{"formula": "cubic HfO3Pb", "case": "started as Pm-3m", "xc": "DFT-LDA", "formation energy from the elements [eV per atom]": -2.92}
{"formula": "Ca2ScAsO6", "sg": "I4/m", "xc": "DFT (PBEsol)", "theoretical density [g/cm³]": 4.379, "mean nearest-neighbour (NN) spacing [Å]": 1.979, "length of lattice vector a [Å]": 5.376, "unit-cell parameter c [Å]": 7.768, "As-site bond length averaged over the 6 nearest neighbours [Å]": 1.840}
{"formula": "La6MgZn", "sg": "P4/mmm, no. 123", "xc": "DFT (PBEsol)", "theoretical band gap Eg [eV]": 0.00}
{"formula": "zinc-blende CdSe", "sg": "F-43m, no. 216", "expt.": "CdSe (P63mc): Poisson's ratio 0.37, longitudinal speed of sound 3.57 km/s (single crystal, low temperature, resonant Brillouin scattering), Debye temperature 181 K; CdSe (hexagonal, class 6mm, P63mc): transverse speed of sound 1.54 km/s (piezoelectrically stiffened shear mode v4D)", "xc": "DFT-LDA", "Poisson's ratio (Hill)": 0.366, "longitudinal wave speed cL in a polycrystal [km s⁻¹]": 3.678, "aggregate shear-wave velocity VS [km s⁻¹]": 1.690, "elastic-constant Debye temperature TD [K]": 187.8}